NaPb2PuO6 (space group R3)
functional: r²SCAN
me* (DOS): 16 m0
conduction-band effective DOS at 300 K: 1.7e+21 cm⁻³
ΔE to next CB (same spin): 0.00 eV
ΔE from CBM to opposite-spin CBM: 0.17 eV
mh*: 1.2 m0
valence-band density-of-states effective mass: 2.1 m0

tetragonal Pr2Ni2In (space group P4/mbm, tetragonal)
functional: r²SCAN
bulk modulus B0: 74 GPa

antiperovskite Ca3SnO
functional: r²SCAN
electron band mass: 0.08 m0

rhombohedral GaSiSe (space group R-3m, rhombohedral)
functional: HSE06
calculated energy band gap: 1.6 eV